Simulation summary

With optB86b-vdW on r2SCAN geometries, we obtain for interstitial Mg diffusion in ZrB$_2$ (zirconium boride) [P6/mmm] (remark: not checked against measurements; may not be converged with the cell's size) a transition-state solution energy of Mg, highest saddle, vs. elemental bulk Mg of 12.36 eV. With LAK on r2SCAN geometries, we obtain for an O atom (of a hydroxyl; neighbours Zn at 2.00 Å (which has 5 O), In at 2.26 Å (6 O), In at 2.33 Å (6 O); H at 0.979 Å; 0.98 Å from the defect) at an O vacancy holding two H (charge +2; as one H on metal and a hydroxyl; the missing O was bonded to 3 In and 1 Ga; nearest metals Ga at 1.8 Å, In at 2.2 Å, In at 2.5 Å, In at 2.8 Å and In at 3.6 Å) in amorphous In-Ga-Zn oxide (In:Ga:Zn = 10:1:1) (remark: such values missed their lab check; a learned potential made the glass; includes a lasting rearrangement of the glass) a ¹⁷O QCC (C_Q) of -6.63 MHz and an EFG tensor asymmetry of 0.04. With hybrid DFT (HSE06), we obtain for As on Si's site next to interstitial Si in diamond cubic Si [Fd-3m] (net spin 1 μB at charge +2 and 0 μB at charge +1, in a metastable form at charge +1) (remark: one charge is never the lowest (negative U); it has rearranged away from the named sites; the pair isn't bound at some charges) a (2+/+) charge transition level above the VBM of 0.39 eV and a (2+/+) charge transition level below the CBM of 0.75 eV. With HSE06 on r2SCAN geometries, we obtain for a Zn atom (bonded to 4 O at 1.93 to 2.03 Å) (the lower in coupling of 2 such) in amorphous multicomponent oxide with In, Ga and Zn cations in a mole ratio of 2:1:2 (quenched structure 6, no defects) (remark: such values missed their lab check; a learned potential made the glass) a ⁶⁷Zn NQCC (C_Q) of -16.7 MHz. Calculations on an In atom (with a share of the trapped electrons; neighbours O at 2.13, 2.19, 2.23 and 2.29 Å; nearest metal In at 3.00 Å; 3.57 Å from the defect) at interstitial H (charge -1; as a hydroxyl; nearest metals Zn at 2.3 Å, Zn at 2.4 Å, Ga at 2.7 Å, Zn at 2.9 Å and Ga at 3.0 Å) in amorphous multicomponent oxide with In, Ga and Zn cations in a mole ratio of 2:1:3 with HSE06 on r2SCAN geometries (remark: such values missed their lab check, which had only other elements; a learned potential made the glass; it may ionize in a larger cell; metals trap two of the electrons, and in HSE06 such forms are almost never as stable as charge +1; the sign means little, as η is near 1) yield a C_Q (e²qQ/h) of ¹¹⁵In of -183 MHz and an EFG tensor asymmetry of 0.86. With HSE06-D3(BJ)//r2SCAN+rVV10, we obtain for the etch step (*Ge)SiF3 + HF(g) → *GeH + SiF4(g) (HF breaking the last Si-Ge back bond) on H-terminated Ge(111) (one H per surface Ge atom) (A$_{cell}$ = 1.25 nm²) (remark: not checked against measurements) an initial-state adsorption energy E$_{ad}$ (negative for binding) of -0.21 eV, a ΔE$_{rxn}$ with reactants and products at infinite separation of -0.87 eV, an E(adsorbed products) − E(separated reactants) of -1.09 eV and a desorption energy E$_{des}$ of the volatile product of 0.22 eV. Calculations on a Ga atom (bonded to 4 O; 3.97 Å from the defect) at interstitial H (charge -1; as H on metal; nearest metals Ga at 1.5 Å, In at 2.0 Å, In at 2.8 Å, Ga at 3.1 Å and In at 3.5 Å) in amorphous In-Ga oxide (In:Ga = 1:1) with LAK on r2SCAN geometries (remark: such values missed their lab check; a learned potential made the glass; usually not the lowest form at this charge) yield a ⁷¹Ga C_Q of 25.8 MHz. Calculations on an In atom (bonded to 6 O; 3.62 Å from the defect) at an O vacancy (charge +2; the missing O was bonded to 2 In and 2 Zn; nearest metals Zn at 2.1 Å, In at 2.3 Å, Zn at 2.5 Å, In at 3.0 Å and In at 3.6 Å) in amorphous In-Zn oxide (In:Zn = 1:1) with DFT (r2SCAN) (remark: not checked against measurements; a learned potential made the glass; includes a lasting rearrangement of the glass; without the cell's charged background, about 0.2 eV higher per unit of positive charge; with the core hole its sign may differ) yield an initial-state chemical shift of the In 1s binding energy from its mean in the defect-free film of -0.28 eV and an initial-state In 1s core-level shift (CLS) from the same atom's binding energy in the pristine structure of -0.26 eV. Calculations on the (H$_{\mathrm{i}}$ + Si$_{\mathrm{C}}$) complex in 4H-carborundum (h configuration on the C sublattice, M(q = 0) = 1 μ_B, M(q = -1) = 0 μ_B, with the q = -1 state metastable) with HISS (remark: one charge is never the lowest (negative U); such barriers missed their lab check, and real ones can be far lower) yield a classical electron capture barrier at charge 0 from the configuration coordinate diagram of 0.33 eV, a Marcus barrier height for electron trapping at the defect with charge 0 of 0.12 eV, a hole capture barrier E$_b$ (classical, CCD, initial charge state q = -1) of 1.05 eV and a Marcus barrier for hole capture in charge state -1 of 0.35 eV. Calculations on As on C's site next to interstitial H in C [Fd-3m] (net spin 0 μB at charge +2 and 1 μB at charge +1) with DFT (r2SCAN) (remark: the pair isn't bound at some charges; such energies were too low in their lab check) yield a vertical PL energy, conduction band electron captured by the defect at q = +2 of 2.91 eV and an E$_{abs}$ for hole photoemission to the valence band from q = +2 (vertical) of 1.45 eV. Calculations on the Ag$_{\mathrm{i}}$ defect in Aurivillius-phase SBT [Cmc2$_1$] with DFT (r2SCAN) (remark: the spin is unsure; a lower state may be missing) yield a number of unpaired electrons (q = +3) of 0.0, a number of unpaired electrons (q = +2) of 1, a number of unpaired electrons (q = +1) of 0.0 and a μ_Ag in the PAW sphere at defect charge state q = +2 of 0.34 Bohr magnetons. With RPBE//rev-vdW-DF2, we obtain for the breakup of the adsorbed Ir(hfac)(CO)$_2$ complex into surface-bound Ir(CO)$_2$ and hfac fragments on the iridium (100) surface (hfac: hexafluoroacetylacetonate) (remark: this method puts whole depositions too far uphill) a Δ$_r$E for separately adsorbed species of -0.83 eV.